First-principles data

Within transition-state theory on r2SCAN+rVV10, the reaction C3H9OSi* + H2O → C3H10OSi + OH* at a full inhibitor layer of (dimethylamino)trimethylsilane (bound by SiMe3(NMe2) + H* → SiC3H9* + C2H7N; 2.5 per nm²) on a-HfO2 with an OH site density of 6.7 sites/nm² (10 Pa gas pressure, 1.19 nm² cell) (remark: this method missed its lab check on layers' densities and losses; one patch of a glass that a learned potential made) is found to have a log10(net TOF / s⁻¹) at 150 °C, without competing reactions of -0.1, a log10(net TOF / s⁻¹) at 250 °C, without competing reactions of 0.0, a log10(net TOF / s⁻¹) at 350 °C, without competing reactions of 0.1 and a log10(net TOF / s⁻¹) at 450 °C, without competing reactions of 0.2. The reaction [C5H7O2]* + Mo(MeCp)(CO)2(NO) → [C5H7O2]Mo(MeCp)(CO)(NO)* + CO (Mo(MeCp)(CO)2(NO) = dicarbonyl(methylcyclopentadienyl)(nitrosyl)molybdenum) at a full inhibitor layer of acetylacetone (enol) (bound by Hacac + NH2* → C5H7O2* + NH3; 3.4 per nm²), less one molecule per cell, on a-Si3N4 with 4.3 NH2/nm² and 4.3 NH/nm² (10 Pa gas pressure, 1.16 nm² cell) was studied in transition-state theory on r2SCAN+rVV10 (remark: not checked against measurements; an unconfirmed saddle; its edge-sharing tetrahedra may be unusually reactive; one patch of a glass that a learned potential made; the slab has a lower form; with estimated vibrations), where its log10(net TOF / s⁻¹) at 150 °C, without competing reactions equals -11.7, its log10(net TOF / s⁻¹) at 250 °C, without competing reactions equals -9.7 and its log10(net TOF / s⁻¹) at 350 °C, without competing reactions equals -8.2. Within transition-state theory on rev-vdW-DF2//r2SCAN+rVV10, the reaction O-H* + HfCl4 → O-HfCl3* + HCl at a full inhibitor layer of (dimethylamino)trimethylsilane (bound by SiMe3(NMe2) + H* → SiC3H9* + C2H7N; 2.7 per nm²), less one molecule per cell, on amorphous MoO3 with an OH density of 4.1 nm⁻², as a model of native Mo oxide (10 Pa gas pressure, 1.46 nm² cell) (remark: not checked against measurements; a surface atom is drawn up, over an unknown barrier; an unconfirmed saddle; one patch of a glass that a learned potential made; with estimated vibrations) is found to have a log10(net TOF / s⁻¹) at 150 °C, without competing reactions of 3.9, a log10(net TOF / s⁻¹) at 250 °C, without competing reactions of 3.3 and a log10(net TOF / s⁻¹) at 350 °C, without competing reactions of 2.9. The reaction Ru(dmbd)(CO)3 → Ru(CO)3* + dmbd* (Ru(dmbd)(CO)3 = tricarbonyl(2,3-dimethylbutadiene)ruthenium) at a full inhibitor layer of pyridine (bound by pyridine → C5H4N* + ½ H2; 4.5 per nm²) on pristine (100) surface of TiN (10 Pa gas pressure, 1.78 nm² cell) was studied in transition-state theory on optB88-vdW//r2SCAN+rVV10 (remark: not checked against measurements; from a constrained structure, not a true saddle; its electronic state is in doubt; the final products' energy is unknown; with estimated vibrations), where its log10(net TOF / s⁻¹) at 150 °C, without competing reactions equals -67.4, its log10(net TOF / s⁻¹) at 250 °C, without competing reactions equals -55.2 and its log10(net TOF / s⁻¹) at 350 °C, without competing reactions equals -46.9. The reaction O-H* + MoOF4 → O-MoOF3* + HF at a full inhibitor layer of bis(dimethylamino)dimethylsilane (bound by SiMe2(NMe2)2 + H* → SiC4H12N* + C2H7N; 1.8 per nm²) on a-Al2O3 with an OH site density of 7.2 sites/nm² (10 Pa gas pressure, 1.11 nm² cell) was studied in transition-state theory on r2SCAN+rVV10 (remark: not checked against measurements; a higher saddle may lie on the way; one patch of a glass that a learned potential made; the slab has a lower form; with estimated vibrations), where its log10(net TOF / s⁻¹) at 250 °C, without competing reactions equals 4.2, its log10(net TOF / s⁻¹) at 400 °C, without competing reactions equals 4.2 and its log10(net TOF / s⁻¹) at 550 °C, without competing reactions equals 4.1. Within transition-state theory on optB88-vdW//r2SCAN+rVV10, the reaction [C4H7O]* + Ru(dmbd)(CO)3 → [C4H7O]Ru(dmbd)(CO)2* + CO (Ru(dmbd)(CO)3 = tricarbonyl(2,3-dimethylbutadiene)ruthenium) at a full inhibitor layer of butanal (bound by butanal → C4H7O* + ½ H2; 3.8 per nm²), less one molecule per cell, on Ru(0001) (clean surface) (10 Pa gas pressure, 1.57 nm² cell) (remark: not checked against measurements; a spectator ligand has slipped on or left its metal; with estimated vibrations) is found to have a log10(net TOF / s⁻¹) at 150 °C, without competing reactions of -4.3, a log10(net TOF / s⁻¹) at 250 °C, without competing reactions of -4.0 and a log10(net TOF / s⁻¹) at 350 °C, without competing reactions of -3.8. Within transition-state theory on r2SCAN+rVV10, the reaction WCl5 → WCl4* + Cl* at a full inhibitor layer of (dimethylamino)trimethylsilane (bound by SiMe3(NMe2) → SiC5H14N* + ½ H2; 2.0 per nm²) on W(110) (clean surface) (10 Pa gas pressure, 1.48 nm² cell) (remark: not checked against measurements; from a constrained structure, not a true saddle; other bonds change too; the inhibitors move aside, over an unknown barrier; the product can fall back, so it assumes a further step that takes 1 s; with estimated vibrations) is found to have a log10(net TOF / s⁻¹) at 250 °C, without competing reactions of 1.4, a log10(net TOF / s⁻¹) at 400 °C, without competing reactions of 1.1 and a log10(net TOF / s⁻¹) at 550 °C, without competing reactions of 0.9. Within transition-state theory on HSE06-D3(BJ)//r2SCAN+rVV10, the reaction MoOF4 → MoOF3* + F* at a full inhibitor layer of (dimethylamino)trimethylsilane (bound by SiMe3(NMe2) + H* → SiC3H9* + C2H7N; 2.8 per nm²), less one molecule per cell, on a-SiO2 with an OH site density of 4.1 sites/nm² (10 Pa gas pressure, 1.45 nm² cell) (remark: not checked against measurements; an unconfirmed saddle; one patch of a glass that a learned potential made; the product can fall back, so it assumes a further step that takes 1 s; the slab has a lower form; with estimated vibrations) is found to have a log10(net TOF / s⁻¹) at 250 °C, without competing reactions of -6.6, a log10(net TOF / s⁻¹) at 400 °C, without competing reactions of -8.2 and a log10(net TOF / s⁻¹) at 550 °C, without competing reactions of -9.3.